First-principles data

OFR2 run on Sr2BaCd3Pb2Te8 in C2/m (remark: doubtful: it includes the strain energy of another functional's geometry) finished: mixing energy relative to SrBa2PbTe4 and SrCd2PbTe4 in the P2/m structure = 42.40 meV per atom